{"formula": "HfTa₂Ge₂", "sg": "P4/mbm", "xc": "PBEsol", "bulk modulus [GPa]": 186}
{"formula": "Au8AgIn2", "sg": "Immm", "xc": "PBEsol", "bulk modulus [GPa]": 134}
{"formula": "Ac₃La", "sg": "Pm3̄m", "xc": "r²SCAN", "bulk modulus [GPa]": 22}
{"formula": "Sc₄InAl₂N₇", "sg": "R3̄m", "xc": "PBEsol", "bulk modulus [GPa]": 218}
{"formula": "VPt₈", "sg": "I4/mmm", "xc": "PBEsol", "bulk modulus [GPa]": 287}
{"formula": "Cu₃AgO₄", "sg": "Pmmm", "xc": "PBEsol", "bulk modulus [GPa]": 146}
{"formula": "TiNi₂Si₆", "sg": "P3̄m1", "xc": "PET-OMat-S (machine-learned potential)", "bulk modulus [GPa]": 128}
{"formula": "Rb2Cu2HfTe4", "sg": "C222", "xc": "r²SCAN", "bulk modulus [GPa]": 25}
{"formula": "Ca₃HfSn₂N₆", "sg": "C2/m", "xc": "r²SCAN", "bulk modulus [GPa]": 164}
{"formula": "Te₄As₃PS₂", "sg": "Cm", "xc": "PET-OMAD-S+D3(BJ) (machine-learned potential)", "bulk modulus [GPa]": 53}
{"formula": "Nb₃TaVN₅", "sg": "Cm", "xc": "MACE-MPA-0 (machine-learned potential)", "bulk modulus [GPa]": 361}
{"formula": "Fe2PtNi", "sg": "I4/mmm", "xc": "PBEsol", "bulk modulus [GPa]": 223}
{"formula": "Sc2O2ClBr", "sg": "Pmm2", "xc": "SevenNet-0+D3(BJ) (machine-learned potential)", "bulk modulus [GPa]": 35}
{"formula": "Cd₂HgS₃", "sg": "Cmc2₁", "xc": "PET-OMat-S (machine-learned potential)", "bulk modulus [GPa]": 52}
{"formula": "CoNiW₂P₄", "sg": "P3̄m1", "xc": "PET-OMat-S (machine-learned potential)", "bulk modulus [GPa]": 190}
{"formula": "Cu₄Mg₂SiGeSe₃S₅", "sg": "Cm", "xc": "PET-OMAD-S+D3(BJ) (machine-learned potential)", "bulk modulus [GPa]": 79}